crystal	space group	case	functional	remark	result
cubic intermetallic HfIrCu4	F-43m	Sc_{Hf} center, 1 of 4 replaced	r2SCAN	-	near-Fermi-level density of states (DOS, window half-width ≈ 0.4 eV) 0.613 states/eV per atom
RuNiCu	P3m1	Ag substituting for Ru, 1 in 9	r2SCAN	-	near-Fermi-level density of states (DOS, window half-width ≈ 0.4 eV) 1.111 states/eV per atom
tetragonal intermetallic Zr2PdNi3In2	P-4m2	neutral v_{Ni} center (site 3 of 3), supercell size: 32 atoms	PBEsol	-	near-Fermi-level density of states (DOS, window half-width ≈ 0.4 eV) 0.700 states/eV per atom
tetragonal intermetallic Ti3TaRu2	P4/mmm	neutral Ru_{Ti} center (8-fold site), supercell size: 24 atoms	OFR2	-	near-Fermi-level density of states (DOS, window half-width ≈ 0.4 eV) 0.873 states/eV per atom
triclinic Cu2C3S3	P-1	Pt_{S} center (site 2 of 3), 1 of 12 replaced	LDA	-	near-Fermi-level density of states (DOS, window half-width ≈ 0.4 eV) 0.265 states/eV per atom
rhombohedral strontium nickel boride SrNi12B6	R-3m	Au_{Ni} center (3-fold site), with 8.33% gold	BEEF-vdW	-	near-Fermi-level density of states (DOS, window half-width ≈ 0.4 eV) 0.499 states/eV per atom
Ti2O3	Immm	-	GFN1-xTB (tight binding)	-	near-Fermi-level density of states (DOS, window half-width ≈ 0.4 eV) 1.373 states/eV per atom
AlB2-type tantalum diboride	P6/mmm	-	LAK	-	near-Fermi-level density of states (DOS, window half-width ≈ 0.4 eV) 0.308 states/eV per atom
trigonal nickel selenide	P-3m1	-	HSE12s	-	near-Fermi-level density of states (DOS, window half-width ≈ 0.4 eV) 0.610 states/eV per atom
tetragonal intermetallic SrMg8Zn4	I4/mmm	neutral N_{i} center, supercell size: 52 atoms	r2SCAN	-	near-Fermi-level density of states (DOS, window half-width ≈ 0.4 eV) 0.368 states/eV per atom
orthorhombic ordered Be2Hf0.25Zr0.75	Fmmm	-	PBEsol	-	near-Fermi-level density of states (DOS, window half-width ≈ 0.4 eV) 0.676 states/eV per atom; Hill-averaged shear modulus G_H 98.84 GPa; polycrystalline Young's modulus (Hill) 235.0 GPa; ω_max(Γ) of the simulation cell 608.3 cm-1; ΔE_mix vs. P6/mmm Be2Hf and P6/mmm Be2Zr 0.418 meV/atom; Voigt-Reuss-Hill Poisson ratio ν_VRH 0.189
trigonal Pd6Ge2As	P31m	Pb_{Ge} center, 1 of 12 replaced	HISS	-	near-Fermi-level density of states (DOS, window half-width ≈ 0.4 eV) 0.190 states/eV per atom
Zr2Ti3VN8	Cm	-	r2SCAN	-	near-Fermi-level density of states (DOS, window half-width ≈ 0.4 eV) 0.119 states/eV per atom
orthorhombic titanium niobium germanide TiNb2Ge6	C222	neutral v_{Ge} center (next to 5 Ge, 4 Nb and 1 Ti), supercell size: 36 atoms	BLYP	-	near-Fermi-level density of states (DOS, window half-width ≈ 0.4 eV) 0.418 states/eV per atom
trigonal Pt2PTe3	P-3m1	-	r²SCAN-L	-	near-Fermi-level density of states (DOS, window half-width ≈ 0.4 eV) 0.344 states/eV per atom
tetragonal tantalum niobium antimonide TaNb14Sb	P4/mmm	neutral v_{Nb} center (site 1 of 5), supercell size: 32 atoms	OFR2	-	near-Fermi-level density of states (DOS, window half-width ≈ 0.4 eV) 1.135 states/eV per atom
TiCoPtCu	Pmmm	-	optB88-vdW	-	near-Fermi-level density of states (DOS, window half-width ≈ 0.4 eV) 0.431 states/eV per atom
tetragonal calcium yttrium selenide Ca6YSe8	I4/mmm	Ta_{Ca} center, 1 of 12 replaced	r2SCAN	-	near-Fermi-level density of states (DOS, window half-width ≈ 0.4 eV) 0.247 states/eV per atom
anti-CdI2-type Ti2O	P-3m1	As substituting for Ti, 1 in 18	r²SCAN+SOC	-	near-Fermi-level density of states (DOS, window half-width ≈ 0.4 eV) 0.460 states/eV per atom
trigonal molybdenum mononitride	P3m1	-	r²SCAN+SOC	-	near-Fermi-level density of states (DOS, window half-width ≈ 0.4 eV) 0.552 states/eV per atom
orthorhombic intermetallic Ba2Pd4AuSn3	C222	Sb_{Sn} center (5-fold site), 1 of 9 replaced	PBEsol	-	near-Fermi-level density of states (DOS, window half-width ≈ 0.4 eV) 0.530 states/eV per atom
tetragonal intermetallic V4MoPt5	P4/mmm	Au_{Pt} center (site 2 of 3), with 20% gold	HSE06	-	near-Fermi-level density of states (DOS, window half-width ≈ 0.4 eV) 0.517 states/eV per atom
cubic intermetallic Ta6PdPt	Pm-3	-	PBEsol	doubtful: the average over energy may be far from the value at the Fermi level itself, and can even change the other way	near-Fermi-level density of states (DOS, window half-width ≈ 0.4 eV) 0.966 states/eV per atom
orthorhombic intermetallic LiCuAg3Zn4	Imm2	-	LDA	-	near-Fermi-level density of states (DOS, window half-width ≈ 0.4 eV) 0.270 states/eV per atom
VNbCSn	P-3m1	neutral C vacancy (next to 6 V), 32-atom cell	HSE06	-	near-Fermi-level density of states (DOS, window half-width ≈ 0.4 eV) 0.402 states/eV per atom
ζ-Sn3Cu10	P6_3/m	Al_{Sn} center, 1 of 6 replaced	HSE06	doubtful	near-Fermi-level density of states (DOS, window half-width ≈ 0.4 eV) 0.177 states/eV per atom
triclinic tantalum tungsten titanium carbide Ta3WTi2C6	P-1	neutral Ta_{Ti} center, supercell size: 24 atoms	HSE03+SOC	-	near-Fermi-level density of states (DOS, window half-width ≈ 0.4 eV) 0.258 states/eV per atom
orthorhombic intermetallic Mo4Ni3	Cmmm	Ti_{Mo} center (15-fold site), 1 of 16 replaced	r2SCAN	-	near-Fermi-level density of states (DOS, window half-width ≈ 0.4 eV) 1.089 states/eV per atom
orthorhombic calcium iridium platinum silicide CaIrPtSi2	Cmme	-	LDA	-	near-Fermi-level density of states (DOS, window half-width ≈ 0.4 eV) 0.366 states/eV per atom
tetragonal Cu2YSb2S2O4	I4/mmm	Br_{S} center, 1 of 8 replaced	OFR2	-	near-Fermi-level density of states (DOS, window half-width ≈ 0.4 eV) 0.248 states/eV per atom
Sc3Ti5N8	R-3m	O substituting for N (next to 3 Sc and 3 Ti), 12.5% O	LDA+U	-	near-Fermi-level density of states (DOS, window half-width ≈ 0.4 eV) 0.369 states/eV per atom
rhombohedral intermetallic YZr3Al8	R3m	Na_{Zr} center (next to 12 Al and 4 Zr), 1 of 12 replaced	HSE06	-	near-Fermi-level density of states (DOS, window half-width ≈ 0.4 eV) 0.313 states/eV per atom